Crystal & Symmetry & Case & Theory & Remark & Result \\
\hline
Mg2Rh3Ge2 & R-3m & (10-11) surface, 7.2 Å film & DFT-PBEsol & doubtful & density of states within about 0.2 eV of the Fermi level 0.628 states/eV per atom \\
Co3 Si1 & Pmmn, No. 59 & (100) face, thickness t = 5.9 Å & hybrid DFT (HSE06) & - & density of states within about 0.2 eV of the Fermi level 0.230 states/eV per atom; spin polarisation near the Fermi level 23.46 %; largest spin moment on one atom 1.978 μB \\